Computed values

Compound & Functional & Minimum adatom–Ga distance in the ground-state adsorption geometry [angstrom] & Perpendicular height over the clean surface's highest atom, in the most favorable site [angstrom] & QTAIM (Bader) charge at the minimum-energy site [e] & Unsigned Hirshfeld spin moment of the adatom in its ground-state adsorption site [Bohr magnetons] \\
\hline
single F adatom on clean GaAs(110) & r²SCAN+rVV10 & 1.77 & 1.11 & -0.75 & 0.00 \\